Simulation summary

borophosphosilicate glass with three B and two P to 14 Si (modelled as Si28B6P4O75), reaction Si-O + CH3OH → Si-OCH3 + H-O of one molecule with one Si-O bond, at one 1.62 Å bond picked as typical, with the attacked Si bonded to 4 O, and the leaving O to 2 Si at an angle of 143° to the bond
functional: r²SCAN+rVV10
remark: this method missed its lab check on reaction energies; the glass is a bond-switching model
reaction free energy (25 °C, 1 bar of each gas): 1.00 eV
reaction free energy (400 °C, 1 bar of each gas): 1.69 eV
reaction free energy (900 °C, 1 bar of each gas): 2.55 eV

hexagonal La2O3, Mn interstitial (Mn_i)
functional: r²SCAN
QTAIM charge of the Mn atom with the defect in the -2 charge state: -0.06 e

a-Al2O3 functionalized with OH at 7.2 groups/nm², C atom (bonded to 3 H and C) of intact adsorbed EtNH2, coverage = 0.90/nm2
functional: r²SCAN ΔSCF on r²SCAN+rVV10 geometries
remark: one small patch, and a learned potential made the glass; the surface is metastable, as it has a lower form
EB(C 1s) (adsorbate-free surface E_vac = 0, calibrated to one experimental line): 291.05 eV

fcc Cu Σ3(111)[1-10] symmetrical tilt grain boundary with Br solute, area per solute atom of 0.66 nm²
functional: r²SCAN
remark: this method missed its lab check
solute binding energy at the most stable site relative to a substitutional site in bulk Cu, negative if bound: 0.01 eV

post-reaction complex of the gas-phase protolysis RhCl2I + HI → RhClI2 + HCl, S = 1
functional: ωB97X-D3(BJ)
S − ΣS(free reactants) at 298 K, 1 bar: -133.5 J/(mol K)
Hirshfeld charge of the first reactant fragment: 0.01 e
total spin population on the atoms of the first reactant: 1.78

amorphous In-Ga-Zn-O (In:Ga:Zn = 5:1:6), O atom (of a hydroxyl; neighbours In at 2.17 Å (which has 5 O), Zn at 2.25 Å (5 O), In at 2.37 Å (5 O); H at 0.973 Å; 0.97 Å from the defect) at an O vacancy holding two H (charge +2; as one H on metal and a hydroxyl; the missing O was bonded to 1 In and 2 Zn; nearest metals Zn at 1.9 Å, Zn at 2.0 Å, In at 2.2 Å, Zn at 2.7 Å and Zn at 3.1 Å)
functional: r²SCAN
remark: not checked against measurements; a learned potential made the glass; without the cell's charged background, about 0.2 eV higher per unit of positive charge; with the core hole its sign may differ
initial-state O 1s binding energy relative to the average for oxygen in the defect-free film: 0.67 eV
initial-state chemical shift of the O 1s XPS binding energy from the same atom's defect-free value: 1.01 eV

V2AlC (#194), substitutional Ga on the C site (Ga_C)
functional: PBEsol on r²SCAN geometries
remark: not checked against measurements
dissolution energy of Ga with bulk Ga and diamond as reference states: 5.36 eV

an adatom of Mo on free-standing monolayer MoSi2N4
functional: r²SCAN+rVV10 + spin-orbit coupling
remark: such values missed their lab check
E(0/+1) - E_VBM: 0.79 eV
E_CBM - E(0/+1): 1.11 eV
vacuum-aligned ε(+1/0): -4.69 eV